DFT results

Compound & Space group & Case & Method & Remark & Result \\
\hline
MoNi$_4$ & #87 & +1% equibiaxial strain in (001) & PET-OMat-S (machine-learned potential) & - & energy relative to the unstrained cell 1.682 meV/atom; mean in-plane stress, positive in tension 2.278 GPa \\
ordered Cd$_{0.5}$Zn$_{0.5}$Cl$_2$ & - & two-dimensional crystal & LDA & - & calculated smallest direct gap 4.035 eV \\
Li$_3$BiO$_4$ & #31 & - & PET-MAD-S 1.6 (machine-learned potential) & without LO-TO splitting & top optical phonon 644 cm⁻¹ \\
MgInAlO4 & Imma & -1% uniaxial strain along [001] & SevenNet-0+D3(BJ) (machine-learned potential) & - & energy relative to the unstrained cell 0.471 meV/atom; uniaxial stress, positive in tension -1.312 GPa \\
half-Heusler HfCoBi & - & - & PBEsol & - & energy of formation -0.42 eV per atom \\
GeAs2S2Te2 & R3m & on the lattice of GeSb2S2Te2 & rev-vdW-DF2 & - & mean distance to the nearest neighbour 2.753 Å; mean distance from the As site to its first shell of neighbours 2.791 Å \\
Hf4CN3 & C2/m & +1.5% biaxial strain in the (001) plane & CHGNet 0.3.0 (machine-learned potential) & - & energy relative to the unstrained cell 4.519 meV/atom; mean in-plane stress, positive in tension 3.945 GPa \\
Mg3NiSi4O12 & C2 & - & PBE+U & - & volume 11.1 Å³ per atom \\